DFT results

SrZrCu4Si4 [P4mm]; PBE; average volume per atom: 16.0 Å3/atom
LaNiGa$_2$ [Cmmm], +3.6% [010] uniaxial strain, lateral dimensions fixed; PET-OMat-S (machine-learned potential); strain energy: 11.17 meV atom⁻¹; σ (uniaxial, tension positive): 4.750 GPa
Sr$_2$AuC [Cmcm]; PET-MAD-S 1.6 (machine-learned potential) (remark: doubtful: it relaxed to a cell whose proportions differ from the given one's by over 8%; without LO-TO splitting); maximum zone-center phonon frequency (no LO-TO splitting): 347 1/cm
ordered HgSe$_{0.4}$Te$_{0.6}$ [I-4m2], in the Cd$_5$Se$_2$Te$_3$ lattice; PBEsol (remark: without LO-TO splitting); maximum zone-center phonon frequency (no LO-TO splitting): 159 1/cm
MgCo2O4 [Pmmn], -2.4% biaxial strain in the (100) plane; PET-OMAD-S (machine-learned potential); strain energy: 12.29 meV atom⁻¹; mean in-plane stress (negative in compression): -8.981 GPa
ordered Ta$_{0.75}$Nb$_{0.25}$C [Cmmm], ε_[001] = +3%, uniaxial; PBE; length of lattice vector a: 6.268 Å; b-axis length: 8.935 Å; c: 3.260 Å; density: 12.44 g/cm³; mean nearest-neighbour distance: 2.231 Å; minimum first-shell distance around Nb: 2.244 Å
H$_4$InNF$_4$ [I4/mcm]; PET-MAD-S 1.6+D3(BJ) (machine-learned potential); average volume per atom: 10.4 Å3/atom
TiTaRu$_2$ [Fm-3m], at 12 GPa; PBE (remark: doubtful); electronic DOS in a window of about ±0.2 eV centered on the Fermi energy: 0.793 states/eV per atom
Pb$_2$SnTiO$_6$ [Pmm2], [100], [010] shear strain component = +6.75%; PBE; average electron effective mass: 0.81 m₀
Zn$_4$TeO$_7$ [F-43m]; revPBE+D3(BJ) (remark: doubtful); electronic DOS in a window of about ±0.4 eV centered on the Fermi energy: 0.051 states/eV per atom
RuO2 [P42/mnm]; rSCAN (remark: doubtful: it includes the strain energy of another functional's geometry); heat of formation: -1.18 eV atom⁻¹ [measured: formation enthalpy = -305 kJ/mol]
cubic perovskite barium titanate, [110], [001] shear strain component = +5.4%; PW91; strain energy: 14.93 meV atom⁻¹; shear stress: 6.805 GPa
Sn$_4$S$_2$TeSe [Pm]; LDA; m$_h$* (harmonic average over directions): 0.705 m₀
Ba2CuTlO5 [P4/mmm], +3% biaxial strain in the (001) plane; PBE; theoretical energy gap: 0.00 eV
sodium selenide [P6$_3$/mmc]; HSE06@PBE; theoretical energy gap: 1.89 eV
Ru$_2$IrNiSi$_8$ [P2/m]; r2SCAN; density: 6.471 g/cm³; mean nearest-neighbour distance: 2.374 Å; length of lattice vector a: 6.820 Å; b-axis length: 3.912 Å; c: 6.912 Å; β (conventional cell): 109.4 deg